DFT results

a-SiO2 functionalized with OH at 4.1 groups/nm², O atom (in C6H15O3Si; bonded to C and Si; one of 2 alike) of the adsorbed product of the step O-H* + Si(OEt)4 → O-Si(OEt)3* + EtOH, surface coverage 0.69 nm⁻² by HSE06 ΔSCF on r2SCAN+rVV10 geometries (remark: its lab check passed, but had no case like this; one small patch, and a learned potential made the glass; the surface is metastable, as it has a lower form; the product may have lower forms) → oxygen 1s ionisation energy referred to the adsorbate-free surface's vacuum level after calibration against a single measured line 537.74 eV, O 1s binding energy shift relative to the substrate peak -0.43 eV
hydroxylated monoclinic HfO2(-111) surface (2.3 terminal OH/nm², 2.3 bridging OH/nm²), surface O atom (bonded to 3 Hf, and to Ru of the adsorbate; 1.4 Å below the adsorbate-free surface's top heavy atom; one of 2 alike) beside the adsorbed product of the step O-H* + Ru(EtCp)2 → O-Ru(EtCp)* + EtCpH, surface coverage 0.76 nm⁻² by HSE06 ΔSCF on r2SCAN+rVV10 geometries (remark: its lab check passed, but had no case like this; the product may have lower forms) → oxygen 1s ionisation energy referred to the adsorbate-free surface's vacuum level after calibration against a single measured line 535.12 eV, O 1s binding energy shift relative to the substrate peak -0.07 eV
clean α-Al2O3(0001) slab, O atom (in C2H3O2; bonded to C, and to Al of the surface) of reacted acetic acid (split into C2H3O2 (on Al) and H (on O)), surface coverage 0.73 nm⁻² by r2SCAN ΔSCF on r2SCAN+rVV10 geometries (remark: other products may be lower) → oxygen 1s ionisation energy referred to the adsorbate-free surface's vacuum level after calibration against a single measured line 537.59 eV, O 1s binding energy shift relative to the substrate peak 2.25 eV, initial-state term of ΔEB(O 1s) relative to the substrate line 1.43 eV, O 1s XPS shift due to final-state effects, measured from the substrate's own peak 0.82 eV